{"compound": "Nb4N3", "space_group": "I4/mmm", "system": "hafnium impurity atoms dissolved, rich limits set by the pure elements or spontaneous vacancies, ignoring other compounds", "method": "RPBE on r2SCAN geometries", "remark": "the same calculation in r2SCAN missed its lab check", "equilibrium activation energy of diffusion by Nb vacancies, from its most stable site (Nb-rich) [eV]": 5.05, "equilibrium activation energy of diffusion by Nb vacancies, from its most stable site (N-rich) [eV]": 3.68}
{"compound": "NbSi2", "space_group": "P6222", "system": "platinum impurity atoms dissolved, rich limits set by the pure elements or spontaneous vacancies, ignoring other compounds", "method": "PBEsol on r2SCAN geometries", "remark": "the same calculation in r2SCAN missed its lab check; this route is in doubt", "equilibrium activation energy of diffusion by Nb vacancies, from its most stable site (Nb-rich) [eV]": 10.14, "equilibrium activation energy of diffusion by Nb vacancies, from its most stable site (Si-rich) [eV]": 6.48}
{"compound": "NbN", "space_group": "P-6m2", "system": "germanium impurity atoms dissolved, rich limits set by the pure elements or spontaneous vacancies, ignoring other compounds", "method": "optB86b-vdW on r2SCAN geometries", "remark": "the same calculation in r2SCAN missed its lab check", "equilibrium activation energy of diffusion by Nb vacancies, from its most stable site (Nb-rich) [eV]": 6.60, "equilibrium activation energy of diffusion by Nb vacancies, from its most stable site (N-rich) [eV]": 3.25}
{"compound": "Nb2N", "space_group": "P-31m", "system": "vanadium impurity atoms dissolved, rich limits set by the pure elements or spontaneous vacancies, ignoring other compounds", "method": "r2SCAN", "remark": "this method missed its lab check", "equilibrium activation energy of diffusion by Nb vacancies, from its most stable site (Nb-rich) [eV]": 5.76, "equilibrium activation energy of diffusion by Nb vacancies, from its most stable site (N-rich) [eV]": 4.18}